Computed values

compound, space group, case, functional, remark, result
"TiO2 (anatase, (101) surface, no adsorbates)", -, "ordered monolayer of the carboxylic acid C7H5F9O2 (R-COOH → RCOO* + H*, R = 1H,1H,2H,2H-perfluorohexyl, H* on a surface anion), surface density 3.45 molecules per nm², 2 in each cell", rev-vdW-DF2, this kind of calculation missed its lab check, "monolayer height, measured from the uncoated surface's highest atom to the molecules' highest atom with H omitted 9.5 Å"
"PH3 adsorbed on OH-terminated Si(111), with one OH on each top Si atom", -, 0.87 intact molecules per nm², r2SCAN+rVV10, not checked against measurements; an idealized termination, ΔE_ads (negative means binding) -0.30 eV
amorphous Ga-Zn oxide (Ga:Zn = 1:5), -, "O atom (bonded to 1 Ga and 3 Zn; 3.21 Å from the defect) at an O vacancy with one H 2.6 Å away (charge -1; as H on metal; the missing O was bonded to 1 Ga and 2 Zn; the metals nearest to the vacant site are Zn at 1.4 Å, Zn at 1.5 Å, Zn at 1.8 Å, Ga at 2.5 Å and Zn at 2.9 Å)", r2SCAN, "such values missed their lab check; a learned potential made the glass; it may ionize in a larger cell; metals trap two of the electrons, and in HSE06 such forms are almost never as stable as charge +1", C_Q(¹⁷O) -4.11 MHz; quadrupolar asymmetry parameter ηQ 0.60
uncovered (0001) face of ruthenium, -, "band of the bend of CH bonded to two C and Ru (mixed with the C-C stretch of CH bonded to two C and Ru; the highest in wavenumber of 7 such; one mode per cell) at the reacting site after the step C5H5* → C5H4* + H* (earlier: Cp is adsorbed alone), 1.0 nm² surface cell", r2SCAN+rVV10, the product may have lower forms, relative weight of the specified vibration in the band 76 %
gas-phase dissociation NbF5(NCMe) → NbF4(NCMe) + F, -, NCMe: acetonitrile, PBE0-D3(BJ)//ωB97X-D3(BJ), not checked against measurements, bond dissociation energy at 0 K 5.15 eV
clean Cu(100) single-crystal surface, -, "ordered monolayer of the sulfonic acid C4H10O3S (R-SO3H → RSO3* + ½ H2, R = butyl), surface density 4.51 molecules per nm², 2 in each cell", optB88-vdW on rev-vdW-DF2 geometries, this kind of calculation missed its lab check; such changes were mostly too negative; noisy by about 0.05 eV, WF shift vs. uncoated substrate -1.16 eV
wurtzite GaN containing 33.3 at.% neodymium relative to total cations, -, "no applied stress, one SQS realization with cell contents Ga32Nd16N48, uniformly poled (one domain)", PBEsol, not checked against measurements, "33 component of the piezoelectric stress tensor e 1.36 C m⁻²; 31 component of the piezoelectric stress tensor e -0.80 C m⁻²; 15 component of the piezoelectric stress tensor e -0.45 C m⁻²; e31,eff of a substrate-clamped thin film -1.49 C m⁻²"
the aqueous cleavage of the Si-O bond of SiF3-OPO(OH)2 (a cluster model of phosphosilicate glass) by water, -, "3 further explicit waters, in pure water, associative path", r2SCAN-D4/SMD//B3LYP-D4, this method missed its lab check, Gibbs free energy barrier at 25 °C (largest rise from the reactants or any preceding minimum) 22.5 kJ/mol; lg(k/s⁻¹) per bond from Eyring theory in pure H2O at 25 °C 8.9
chromium interstitial in amorphous InGaZnO4, -, "charge state +4, averaged over the lowest-energy site in each cell", r2SCAN, a learned potential made the glass, electrons lost by Cr according to Bader charge analysis 2.03 e; net spin moment 2 Bohr magnetons
polar orthorhombic (Pca21) HfO2 with Ca on 3.12% of the cation sites and W on 3.12% of the cation sites, -, "fully relaxed, one Hf30CaWO64 SQS, uniform switching through the tetragonal P4_2/nmc structure", r2SCAN, the same calculation in r2SCAN+rVV10 missed its lab check; probably an upper bound; real films switch at far lower fields, "ideal coercive field from the steepest point of the switching energy profile, forward 12.6 MV/cm; intrinsic coercive field from max. dE/dP along the path, backward switching 11.3 MV/cm"
gaseous Co(CO)2(NO)(NMe3), -, name: dicarbonyl(nitrosyl)(trimethylamine)cobalt, binary-encounter-Bethe (BEB) theory on Hartree-Fock orbitals with an ωB97M-V threshold, not checked against measurements; its ionization threshold is unsure; spin-contaminated, Maxwell-averaged electron ionisation rate coefficient ⟨σv⟩ at Te = 2 eV 8e-16 m³/s; Maxwell-averaged electron ionisation rate coefficient ⟨σv⟩ at Te = 3 eV 4.2e-15 m³/s; Maxwell-averaged electron ionisation rate coefficient ⟨σv⟩ at Te = 5 eV 2.2e-14 m³/s; Maxwell-averaged electron ionisation rate coefficient ⟨σv⟩ at Te = 10 eV 1.2e-13 m³/s
unpassivated (010) face of β-Ga2O3, -, "ordered monolayer of the carboxylic acid C9H18O2 (R-COOH → RCOO* + H*, R = octyl, H* on a surface anion), surface density 1.46 molecules per nm², 1 in each cell", rev-vdW-DF2, "not checked against measurements; the uncoated surface has a lower, rebuilt form", "ΔE_rxn per molecule (vs uncoated surface + gas, negative if favourable) -3.83 eV; areal reaction energy ΔE/A (uncoated surface and gas as reference, ΔE < 0 favorable) -5.6 eV/nm²"
"rs-SrO (16-f.u. supercell, 4 Sr replaced with Be)", -, "single quasi-random supercell, zero stress", LDA, not checked against measurements, E − [0.75 E(rs-SrO) + 0.25 E(wz-BeO)] 290.6 meV per formula unit
"In-Ga-Zn oxide (amorphous, 1:3:2 metal atomic ratio)", -, "O atom (bonded to 1 Ga and 3 Zn at 1.89 to 2.06 Å), pristine, quenched model 8", r2SCAN with semicore states, such values missed their lab check; a learned potential made the glass, C_Q(¹⁷O) -2.88 MHz
the reaction Al(N(CH3)2)3* + RuCl2(CO)3* → Al(N(CH3)2)3Cl* + RuCl(CO)3* on Al/Ru-terminated RuAl(110), -, -, harmonic transition-state theory on rev-vdW-DF2, "this method missed its lab check on barriers; the saddle is only one stage's, and another may be higher; a much lower path may exist; DFT didn't follow the whole path", "log10 of the forward rate coefficient in s⁻¹ per surface site at 200 °C, for unit coverages of the reactants -19.9; log10 of the forward rate coefficient in s⁻¹ per surface site at 300 °C, for unit coverages of the reactants -14.1; log10 of the forward rate coefficient in s⁻¹ per surface site at 400 °C, for unit coverages of the reactants -10.0; base-10 logarithm of the per-site reverse rate constant in s⁻¹ at 300 °C and unit coverages -16.5"
GaP, F-43m, "substitutional As on the Ga site at a perfect screw dislocation, Burgers vector 1/2⟨110⟩, line along ⟨110⟩, core structure: glide set, reconstructed with a double period, one defect per 15.4 Å of line", HSE06 on r2SCAN geometries, the same calculation in r2SCAN missed its lab check in Si, "defect–dislocation interaction energy at EF = Eg/2 above the VBM, attraction counted as positive, charge 0 at the core and +1 in bulk 1.51 eV; dislocation binding energy of the defect with charge +2, positive if attractive 1.51 eV; dislocation binding energy of the defect with charge 0, positive if attractive 1.58 eV"